Simulation summary

Within r2SCAN with HSE06 band edges, N_Se in pyrite-type MgSe2 (space group Pa-3, #205) (remark: further charges may be stable) is found to have an emission width at 300 K (electron capture at charge 0) of 0.41 eV.